Calculated properties

PBEsol gives LaYMn2CSi2 in Cm, No. 8 an energy of formation of -0.61 eV per atom.
LAK gives Hf5Ta in P-62m, No. 189 (remark: doubtful: it includes the strain energy of another functional's geometry) an energy of formation of 0.10 eV per atom.
LDA predicts that PtBiSn6 in R-3, No. 148 (remark: doubtful: it includes the strain energy of another functional's geometry) has an energy of formation of -0.10 eV per atom.
SOGGA gives Rb2I3BrF2 in Amm2 (Amm2 order with 0% unlike pairs) (remark: doubtful: it includes the strain energy of another functional's geometry) an energy of formation of -1.43 eV per atom.
LDA predicts that Ba2NbIrO6 in Fm-3m has an energy of formation of -2.81 eV per atom.
revTPSS predicts that IrCuO4 in Cmmm, No. 65 (remark: doubtful: it includes the strain energy of another functional's geometry) has an energy of formation of -0.50 eV per atom.
HSE06 predicts that RhSbTe in Pmn2_1, No. 31 (remark: doubtful: it includes the strain energy of another functional's geometry) has an energy of formation of -0.72 eV per atom.
TM gives KPtO6I in P312, No. 149 an energy of formation of -0.85 eV per atom.